We ran HSE06 hybrid DFT on Ba$_2$MnCo$_3$Sb$_4$ (C222) (remark: doubtful: it includes the strain energy of another functional's geometry) and found that its mixing enthalpy with respect to I4/mmm BaCo$_2$Sb$_2$ and I4/mmm BaMn$_2$Sb$_2$ is 24.30 meV per atom.